According to DFT (r2SCAN), orthorhombic Y$_3$Ga$_7$Al$_2$ in No. 65 has a states at the Fermi level of 0.29 per eV per atom.
According to DFT (r2SCAN), orthorhombic RhCuAuIn in No. 47 has a states at the Fermi level of 0.21 per eV per atom.